DFT results

Crystal, Space group, Case, Theory, Remark, Result
monoclinic hafnium oxide, P2₁/c, "C-N pair (C_O–N_O), charge 0, spin 1/2, on the O site with 4 Hf at a mean 2.20 Å and the O site with 3 Hf at a mean 2.08 Å, about C1 symmetry, nucleus: Hf with 6 O at 2.05 to 2.25 Å and 1 N at 2.55 Å, 3.87 Å from the atom with the most spin", HSE, this charge is never the stable one, net spin on the atom (in its Voronoi cell) 0.015 electrons; net p spin on the atom (in its PAW sphere) 0.001 electrons; net d spin on the atom (in its PAW sphere) 0.011 electrons
silicon, -, "Zn-O pair (Zn_Si–Oᵢ), charge -1, spin 1/2, about Cs symmetry, nucleus: Si with 3 Si at 2.33 to 2.36 Å and 1 Zn at 2.36 Å, 3.46 Å from the atom with the most spin", DD-PBE0 on HSE06 geometries, -, net spin on the atom (in its Voronoi cell) 0.136 electrons
4H-silicon carbide, -, "F-vacancy pair (F_C–V_C), 4H polytype, charge +2, spin 1/2, on the quasi-cubic site of C and the quasi-cubic site of C, about C1 symmetry, nucleus: Si with 2 C at 2.01 to 2.04 Å and 3 Si at 2.35 to 2.65 Å, 2.65 Å from the atom with the most spin", r2SCAN on HSE06 geometries, -, net spin on the atom (in its Voronoi cell) 0.098 electrons
β-silicon nitride, -, "Si self-interstitial (Siᵢ), charge -3, spin 1/2, about C3h symmetry, nucleus: Si with 3 Si at 2.34 Å, part of the defect and with the most spin", r2SCAN on HSE06 geometries, -, net spin on the atom (in its Voronoi cell) 0.665 electrons
α-quartz silica, P3₂21, "substitutional P impurity at the Si site (P_Si), charge 0, spin 1/2, about C2 symmetry, nucleus: Si with 4 O at 1.61 to 1.62 Å, 3.02 Å from the atom with the most spin, mean of 2 alike", HSE, this charge is never the stable one, net spin on the atom (in its Voronoi cell) 0.004 electrons; net d spin on the atom (in its PAW sphere) 0.002 electrons